Simulation summary

HfPd4In3 in I4/mmm by HSE → theoretical E_gap 0.00 eV